Calculated properties

r²SCAN predicts that Dy2Cu(SO4)2(TeO3)2 (P-1) has a r.m.s. amplitude of vibration of tellurium parallel to the a axis at 298 K of 0.072 Å, a root mean square displacement (RMSD) of Te along the crystallographic b axis at 298 K of 0.082 Å, a square root of the c-axis mean-square displacement (MSD) of Te at 298 K of 0.079 Å, a r.m.s. amplitude of vibration of sulfur parallel to the a axis at 298 K of 0.084 Å, a root mean square displacement (RMSD) of S along the crystallographic b axis at 298 K of 0.078 Å and a square root of the c-axis mean-square displacement (MSD) of S at 298 K of 0.079 Å. r²SCAN predicts that CaVTeO6 (P-31c) has an rms vibrational amplitude of calcium along a single axis at T = 0 K of 0.050 Å, an rms vibrational amplitude of vanadium along a single axis at T = 0 K of 0.041 Å, an rms vibrational amplitude of tellurium along a single axis at T = 0 K of 0.032 Å and an rms vibrational amplitude of oxygen along a single axis at T = 0 K of 0.056 Å.